Calculated properties

When I5In4Tl(100) (space group Immm) (7.2-Å-thick slab) is calculated with DFT-r2SCAN, the ionization energy is 4.8 eV.
We ran DFT-PBEsol on N7Sc5Y2 (space group C2/m) and found that its Hill shear modulus is 147.3 GPa, its E_VRH is 353.0 GPa, its polycrystalline Poisson's ratio ν (Hill average) is 0.198, its longitudinal wave velocity of the polycrystalline aggregate is 8.928 km s⁻¹, its transverse elastic wave velocity in the polycrystal is 5.478 km s⁻¹ and its Debye temperature from elastic constants is 784.2 K.